First-principles data

Q: What does optB86b-vdW give for a 4-layer stack of BN in Ab Ca Ac Ca stacking (sites lettered from the bottom, anions in capitals) (remark: not checked against measurements; this method probably binds layers somewhat too strongly)?
A: The E_b per interface is 25.24 meV/Å².

Q: What does LDA give for a 6-layer stack of WS2 in AbA BcB CaC AbA BcB AbA stacking (anion positions in capital letters, lowest atomic plane first) (remark: not checked against measurements; the LDA lacks long-range dispersion)?
A: The E_b per interface is 12.10 meV/Å².

Q: What does r2SCAN+rVV10 give for a 4-layer stack of MoSi2N4 in AbBcBbA BcCaCcB CaAbAaC BcCaCcB stacking (anion positions in capital letters, lowest atomic plane first) (remark: not checked against measurements)?
A: The E_b per interface is 26.80 meV/Å², the change in electrostatic potential from the bottom vacuum to the top vacuum is 132.4 mV and the P_2D (out of plane, positive upward) is 1.172 pC/m.

Task: estimate the optB86b-vdW result for a bilayer of WSiGeN4 (N-Si-N-W-N-Ge-N from the bottom) on MoSi2N4 sliding from AbBcBbA BcCaCcB to AbBcBbA CaAbAaC stacking (stacking notation starts at the bottom, capitals mark anions, common in-plane lattice imposed on the layers) (remark: not checked against measurements; this method probably binds layers somewhat too strongly).
Answer: interlayer binding energy (in AbBcBbA CaAbAaC stacking) 27.06 meV/Å², sliding barrier (out of AbBcBbA CaAbAaC stacking) 12.54 meV per unit cell, sliding barrier per area (out of AbBcBbA CaAbAaC stacking) 1.688 meV/Å² and sliding barrier (out of AbBcBbA BcCaCcB stacking) 12.51 meV per unit cell

Q: What does LDA give for a bilayer of HfSSe (Se-Hf-S from the bottom) on HfSSe (S-Hf-Se from the bottom) sliding from AbC AbC to AbC BcA stacking (sites lettered from the bottom, anions in capitals) (remark: not checked against measurements; the LDA lacks long-range dispersion)?
A: The interlayer binding energy for AbC AbC stacking is 14.05 meV/Å².

Task: estimate the rev-vdW-DF2 result for an antiparallel bilayer of CdI2-type ZnBr2 on ZrS2 sliding from AbC AcB to AbC BaC stacking (sites lettered from the bottom, anions in capitals, strained to a common lattice) (remark: not checked against measurements; sensitive to the choice of valence shells).
Answer: E_b in AbC AcB stacking 16.08 meV/Å², ΔE_slide out of the AbC AcB stacking configuration 17.39 meV per unit cell, sliding barrier normalized by interface area, out of AbC AcB stacking 1.474 meV/Å², ΔE_slide out of the AbC BaC stacking configuration 6.23 meV per unit cell and maximum interlayer shear stress for sliding out of AbC AcB stacking 309 MPa

Q: What does optB86b-vdW give for a bilayer of α-In2Se3-type In2Te3 (fourfold side down) on α-In2Se3-type In2Te3 (fourfold side up) sliding from AcBbA BaAcB to AcBbA CbBaC stacking (anion positions in capital letters, lowest atomic plane first) (remark: not checked against measurements; sensitive to the choice of valence shells)?
A: The interlayer binding energy (in AcBbA CbBaC stacking) is 19.11 meV/Å².

Task: estimate the LDA result for a bilayer of α-In2Se3-type In2S3 (fourfold side up) on α-In2Se3-type In2S3 (fourfold side down) sliding from AbBcA BaCcB to AbBcA CbAaC stacking (at -2% biaxial strain, sites lettered from the bottom, anions in capitals) (remark: not checked against measurements; a layer's own planes slip at some shifts, so it may keep its form only by symmetry; the LDA lacks long-range dispersion).
Answer: interlayer binding energy per unit area 9.71 meV/Å²

Task: estimate the LDA result for a bilayer of SnSSe (S-Sn-Se from the bottom) sliding from AbC AcB to AbC BaC stacking (anion positions in capital letters, lowest atomic plane first) (remark: not checked against measurements; the LDA lacks long-range dispersion).
Answer: E_b in AbC BaC stacking 12.86 meV/Å²

Task: estimate the optB86b-vdW result for 4L-WSe2 with stacking order AbA-BaB-AcA-CaC (anion positions in capital letters, lowest atomic plane first) (remark: not checked against measurements; sensitive to the choice of valence shells).
Answer: E_b per interface 25.20 meV/Å²

Task: estimate the LDA result for a parallel bilayer of CdI2-type ZnCl2 on HfS2 sliding from AbC AbC to AbC BcA stacking (sites lettered from the bottom, anions in capitals, strained to a common lattice) (remark: not checked against measurements; the LDA lacks long-range dispersion).
Answer: interlayer binding energy for AbC AbC stacking 8.98 meV/Å²

Task: estimate the r2SCAN+rVV10 result for a bilayer of GaSe-type GaInS2 (S-In-Ga-S from the bottom) on SnSe2 sliding from AbC AccA to AbC BaaB stacking (sites lettered from the bottom, anions in capitals, strained to a common lattice) (remark: not checked against measurements).
Answer: interlayer binding energy (in AbC AccA stacking) 15.45 meV/Å², sliding barrier height leaving AbC AccA stacking 16.91 meV per unit cell, activation energy for interlayer sliding per unit area from AbC AccA stacking 1.382 meV/Å² and sliding barrier height leaving AbC BaaB stacking 11.12 meV per unit cell

Q: What does optB86b-vdW give for a bilayer of PtSSe (S-Pt-Se from the bottom) on PtSSe (Se-Pt-S from the bottom) sliding from AcB CaB to AcB AbC stacking (anion positions in capital letters, lowest atomic plane first) (remark: not checked against measurements; sensitive to the choice of valence shells)?
A: The interlayer binding energy per unit area is 24.83 meV/Å², the energy barrier for interlayer sliding is 28.64 meV per unit cell, the energy barrier per unit area for interlayer sliding is 2.517 meV/Å² and the maximum interlayer shear stress is 609 MPa.

Task: estimate the optB86b-vdW result for a stack of MoS2, WS2 and MoS2 (bottom to top) in AbA CaC AcA stacking (sites lettered from the bottom, anions in capitals, strained to a common lattice) (remark: not checked against measurements; this method probably binds layers somewhat too strongly).
Answer: E_b per interface 25.15 meV/Å²

Q: What does LDA give for a bilayer of GaSe-type GaInSe2 (Se-In-Ga-Se from the bottom) on GaSe-type GaInSe2 (Se-Ga-In-Se from the bottom) sliding from AbbA BaaB to AbbA CbbC stacking (anion positions in capital letters, lowest atomic plane first) (remark: not checked against measurements; the LDA lacks long-range dispersion)?
A: The interlayer binding energy (in AbbA BaaB stacking) is 9.65 meV/Å².

Task: estimate the optB86b-vdW result for the PtSe2/Ga2S3 heterobilayer with polar α-In2Se3-type Ga2S3 (1×1-on-1×1 interface, polar layer strained to the common lattice, its dipole oriented away from the PtSe2 adjoining its hexacoordinate side) (remark: not checked against measurements; sensitive to the choice of valence shells).
Answer: interlayer binding energy per unit area 22.65 meV/Å² and vdW gap d_vdW (atomic plane to atomic plane) 2.800 angstrom